Within PET-OMat-S (machine-learned potential), TiFe<sub>2</sub>Co<sub>5</sub> in I4/mmm is found to have an enthalpy of formation of -0.1 eV atom⁻¹.
MgZrRh in P4/nmm was studied in r²SCAN-L (remark: doubtful: it includes the strain energy of another functional's geometry), where its enthalpy of formation equals -0.5 eV atom⁻¹.
Within r²SCAN, MgNi<sub>4</sub>Ag<sub>4</sub> in I4/mmm is found to have an enthalpy of formation of 0.1 eV atom⁻¹.
Within r²SCAN, Sc<sub>2</sub>Co<sub>2</sub>Zn in Immm is found to have an enthalpy of formation of -0.3 eV atom⁻¹.
In<sub>2</sub>Po<sub>5</sub> in C2/m was studied in r²SCAN+D4, where its enthalpy of formation equals -0.2 eV atom⁻¹.
Within BEEF-vdW, Y<sub>6</sub>C<sub>2</sub>N in C2/m (remark: doubtful: it includes the strain energy of another functional's geometry) is found to have an enthalpy of formation of -0.6 eV atom⁻¹.
Within LDA, In<sub>3</sub>GaTe<sub>10</sub> in Cm (remark: doubtful: it includes the strain energy of another functional's geometry) is found to have an enthalpy of formation of -0.2 eV atom⁻¹.
MgGeAsP in I2<sub>1</sub>2<sub>1</sub>2<sub>1</sub> was studied in MS2, where its enthalpy of formation equals -0.4 eV atom⁻¹.
Within LAK, YWAs<sub>3</sub> in P2<sub>1</sub>/m (remark: doubtful: it includes the strain energy of another functional's geometry) is found to have an enthalpy of formation of -0.2 eV atom⁻¹.
A two-dimensional (2D) nanosheet of InBi<sub>2</sub>Se<sub>4</sub> in R-3m (1L nanosheet) was studied in HSE06+D3(BJ) (remark: doubtful: it includes the strain energy of another functional's geometry), where its enthalpy of formation equals -0.3 eV atom⁻¹.
Within MACE-MPA-0 (machine-learned potential), Hf3Zn3N in Fd-3m is found to have an enthalpy of formation of -0.7 eV atom⁻¹.
Within r²SCAN, LiBa<sub>2</sub>CuP<sub>2</sub> in P-6m2 is found to have an enthalpy of formation of -1.0 eV atom⁻¹.
Cs<sub>2</sub>AgGaCl<sub>6</sub> in Fm-3m was studied in LDA (remark: doubtful: it includes the strain energy of another functional's geometry), where its enthalpy of formation equals -1.6 eV atom⁻¹.
Within r²SCAN, TaCoTe5 in Cmcm (remark: doubtful: it includes the strain energy of another functional's geometry) is found to have an enthalpy of formation of -0.2 eV atom⁻¹.
Within LDA, Cu<sub>4</sub>Sn<sub>2</sub>Te<sub>5</sub>S in P1 (remark: doubtful: it includes the strain energy of another functional's geometry) is found to have an enthalpy of formation of 0.0 eV atom⁻¹.
Ba<sub>6</sub>Sr<sub>5</sub>CaMg<sub>4</sub> in C2/m was studied in r²SCAN, where its enthalpy of formation equals 0.0 eV atom⁻¹.